monoclinic HfO₂, Ru at the Hf position, q = -1, S = 1/2, approximately C1 symmetry; r²SCAN on HSE06 geometries; combined contribution of all hafnium atoms to the net spin magnetisation 0.01 electrons; combined contribution of all oxygen atoms to the net spin magnetisation 0.14 electrons; combined contribution of all ruthenium atoms to the net spin magnetisation 0.84 electrons